| Crystal | Theory | Remark | Electron effective mass [m_0] | measured |
|---|---|---|---|---|
| rutile (titania) | r²SCAN | doubtful | 0.88 | TiO2 (anatase, I41/amd): electron mass 1 m_e (approximate) |
| lithium fluoride (LiF) | PBE | - | 0.90 | - |